Calculated properties

1. Hg(HF)(OH)F [P21]: r2SCAN+rVV10 enthalpy of formation -1.34 eV per atom
2. Ti4V2Ga2Ge4C3 [C2/c]: DFT (PBEsol) enthalpy of formation -0.62 eV per atom